Calculated properties

Task: estimate the r2SCAN result for an O atom (bonded to 2 In and 1 Zn; 3.45 Å from the defect) at an O vacancy holding one H (charge +1; as H on metal; the missing O was bonded to 2 Ga and 2 Zn; nearest metals Zn at 1.7 Å, Ga at 1.7 Å, Ga at 2.3 Å, Zn at 2.6 Å and Zn at 3.6 Å) in am-InGaZnO4 (remark: not checked against measurements; a learned potential made the glass; without the cell's charged background, about 0.2 eV higher per unit of positive charge; with the core hole its sign may differ).
Answer: initial-state chemical shift of the O 1s binding energy from its mean in the defect-free film -0.87 eV and initial-state chemical shift of the O 1s XPS binding energy from the same atom's defect-free value -0.09 eV

Q: What does r²SCAN+rVV10 give for ZrO2 (polar orthorhombic, No. 29) doped with Y and Ta on 6.25% and 6.25% of the cation sites respectively (fully relaxed Zr28Y2Ta2O64 supercell, one special quasi-random structure)?
A: The average effective coordination number of Y is 6.8, the mean bond length at Y sites is 2.262 Å, the average effective coordination number of Zr is 6.7, the mean bond length at Zr sites is 2.146 Å, the average effective coordination number of Ta is 6.5 and the mean bond length at Ta sites is 2.045 Å.

Task: estimate the ωB97M-V//ωB97X-D3(BJ) result for the gas-phase ion-pair formation e⁻ + InH(NMe2) → InH⁺ + NMe2⁻ + e⁻ (remark: not checked against measurements).
Answer: thermochemical threshold at 0 K 8.60 eV

Q: What does optB88-vdW//r²SCAN+rVV10 give for the reaction [C5H6O2]H* + Ru(EtCp)2 → [C5H6O2]Ru(EtCp)* + EtCpH (Ru(EtCp)2 = bis(ethylcyclopentadienyl)ruthenium) at a full inhibitor layer of acetylacetone (enol) (bound by Hacac → C5H7O2* + ½ H2; 2.5 per nm²), less one molecule per cell, on bare Ru(0001) slab (1.57 nm² supercell) (remark: not checked against measurements)?
A: The reaction energy from the separated reactants to the adsorbed products is -0.01 eV and the net reaction energy with reactants and products at infinite separation is -0.28 eV.

Q: What does r2SCAN give for silicon (Si) [#227] (under uniaxial compression along [111], all other stress components relaxed)?
A: The transverse strain ε_⊥ orthogonal to [1-10] and the load under an applied compressive strain of 0.8% is 0.1 %, the transverse strain ε_⊥ orthogonal to [1-10] and the load under an applied compressive strain of 2% is 0.4 %, the transverse strain ε_⊥ orthogonal to [1-10] and the load under an applied compressive strain of 4% is 0.7 %, the transverse strain ε_⊥ orthogonal to [1-10] and the load under an applied compressive strain of 6% is 1.2 %, the transverse strain ε_⊥ orthogonal to [1-10] and the load under an applied compressive strain of 8% is 1.6 % and the transverse strain ε_⊥ orthogonal to [1-10] and the load under an applied compressive strain of 10% is 2.0 %.

Task: estimate the ωB97M-V/SMD//B3LYP-D4 result for the aqueous cleavage of the Si-Si bond of SiH(OH)-SiH2 in the ring SiH(OH)(SiH2)3 (a cluster model of amorphous silicon) by HF2⁻ (1 M etchant, 3 more waters treated explicitly, associative channel) (remark: this method missed its lab check).
Answer: E_el(reactant complex) − E_el(separated reactants) -36.5 kJ mol⁻¹, TS1 electronic energy relative to the free reactants (Si-F bond forms) -23.6 kJ mol⁻¹, electronic energy of INT1 (adduct) relative to the isolated reactants -38.5 kJ mol⁻¹, E_el(TS2, Si–Si breaking) − E_el(separated reactants) -38.9 kJ mol⁻¹, electronic energy of the post-cleavage intermediate Int2 (new ligand on the central atom) relative to the separated-reactant asymptote -62.4 kJ mol⁻¹ and E(TS3) − E(separated reactants) for the step with 2 H transfers -47.9 kJ mol⁻¹

Q: What does optB88-vdW//rev-vdW-DF2 give for the dissociation of adsorbed CH3NCH into adsorbed CH3N and CH on the Si-terminated Mo3Si(110) surface (remark: not checked against measurements)?
A: The reaction energy at infinite separation of the adsorbed species is -0.24 eV.

Task: estimate the r²SCAN + Landauer transport result for the Σ15 (5-12)[11-2] symmetric tilt grain boundary in fcc Rh (remark: this method missed its lab check).
Answer: resistance-area product 0.333 fΩ m², 1 − T̄ (T̄ = mean electron transmission probability) 44.1 % and specific Landauer conductance (per unit area) 1.323 ×10¹⁵ S/m²

Task: estimate the LDA result for rock-salt AlN co-doped with 12.5 at.% Ca and 12.5 at.% Ge (cation basis) (fully relaxed Al36Ca6Ge6N48 supercell, one special quasi-random structure) (remark: not checked against measurements).
Answer: cell parameter a 4.141 Å

Task: estimate the HSE06 result for L12 ZrIr3 (r2SCAN-optimized geometry).
Answer: ρλ at constant λ 9.41 ×10⁻¹⁶ Ω m²

Task: estimate the HSE06 ΔSCF result for a Zn atom (bonded to 1 F at 1.96 Å and 3 O at 2.02 to 2.04 Å; bonded to the added F; 2.3 Å into the amorphous InGa3Zn2O8 from the interface) at an O vacancy with added F (charge +1; 0.8 Å into the amorphous InGa3Zn2O8 from the interface) in a stack of a-HfO2 on a-InGa3Zn2O8 (remark: atoms' shifts narrowly missed their lab check; one small model of the interface; includes a wider rearrangement of the stack).
Answer: defect-induced shift in the Zn 2p binding energy of the same atom 0.74 eV

Task: estimate the ωB97X-D3(BJ) result for the reactant complex of the gas-phase reaction MoO2Br2 + Si(OH)3(Si(OH)3) → Mo(OSi(OH)3)2Br2 (singlet; second reactant: a molecular model of an oxygen vacancy, which is an Si-Si bond; surface modeled: silica).
Answer: entropy minus the summed entropies of the isolated reactants, all at 1 bar and 298 K -182.1 J/(mol K), Mo–O bond length (additional bond between the reactants) 2.26 Å, bond order (Mayer) of the additional Mo···O bonding interaction between the reactants 0.29 and net Hirshfeld charge on the first reactant moiety -0.11 e

Task: estimate the PBE0-D3(BJ)//ωB97X-D3(BJ) result for gaseous BCl3(OMe2) (name: trichloro(dimethyl ether)boron) (remark: not checked against measurements).
Answer: first vertical ionization energy 10.01 eV, adiabatic ionization energy (AIE) 9.65 eV and EA (adiabatic, anion made up of loosely associated fragments) 1.76 eV

Q: What does RPBE//rev-vdW-DF2 give for the reaction Ti(N(CH3)2)(NH3)* → Ti(HN(CH3)2)(NH2)* on N/Ti-terminated TiN(100) (remark: this method puts whole depositions too far uphill)?
A: The reaction energy at infinite separation of the adsorbed species is -0.24 eV.

Task: estimate the r²SCAN+rVV10 result for isopropoxodimethylaluminium adsorbed on amorphous SiO2 surface with an OH density of 4.1 nm⁻² (1.45 nm² supercell) (remark: one patch of a glass that a learned potential made; the reference surface relaxed to a lower form; the slab has a lower form).
Answer: shortest distance from the molecule's Al to the surface's O 1.99 Å, shortest distance from the molecule's O to the surface's H 1.37 Å, maximum relative elongation of the molecule's Al–O bonds on adsorption 5 % and Q_Bader(adsorbate) 0.12 e

Q: What does r²SCAN-D4//PBE0-D3(BJ) give for the gas-phase reaction Ge(NEt2)4 + HF → GeF(NEt2)3 + HNEt2 (remark: not checked against measurements)?
A: The ΔH(298 K) of reaction is -81.4 kJ mol⁻¹.